First-principles data

| Formula | Space group | System | Functional | Remark | Result |
|---|---|---|---|---|---|
| SiO2 (silica) | P6222, no. 180 | under 4 GPa pressure | MS2 | doubtful | directional harmonic mean hole mass ⟨1/mh*⟩⁻¹ 2.996 m_0 |
| LaBiAl2O6 | P-3m1 | on the lattice of LaYAl2O6 | GGA-PBE | - | directional harmonic mean hole mass ⟨1/mh*⟩⁻¹ 2.034 m_0 |
| LaLuTaNbO8 | P2 | +2% biaxial strain in the (010) plane | r2SCAN meta-GGA | - | directional harmonic mean hole mass ⟨1/mh*⟩⁻¹ 1.946 m_0; energy relative to the unstrained structure 9.302 meV per atom; direction-averaged in-plane stress σip (positive for tension) 5.997 GPa |
| AlGa3P4 | P-43m, no. 215 | biaxially strained by +2.4% in the (001) plane | GGA-PBE | - | directional harmonic mean hole mass ⟨1/mh*⟩⁻¹ 0.217 m_0; energy relative to the unstrained structure 9.407 meV per atom; direction-averaged in-plane stress σip (positive for tension) 2.907 GPa |
| Na3BaLuSe4 | P-43m, no. 215 | +0.5% strain applied along the [001] axis | GGA-PBEsol | - | directional harmonic mean hole mass ⟨1/mh*⟩⁻¹ 1.172 m_0; energy relative to the unstrained structure 0.049 meV per atom; uniaxial stress (tension positive) 0.132 GPa |
| ZrS2 (zirconium disulfide) | P42/nmc, no. 137 | - | GGA-PBEsol | doubtful | directional harmonic mean hole mass ⟨1/mh*⟩⁻¹ 0.349 m_0 |
| HfTiO4 (hafnium titanate) | Pmn21, no. 31 | under 6 GPa pressure | vdW-DF-C09 | - | directional harmonic mean hole mass ⟨1/mh*⟩⁻¹ 1.901 m_0 |
| PbFCl-type zirconium oxysulfide | - | +3% uniaxial deformation along [110], cell otherwise fixed | PW91 | - | directional harmonic mean hole mass ⟨1/mh*⟩⁻¹ 0.473 m_0 |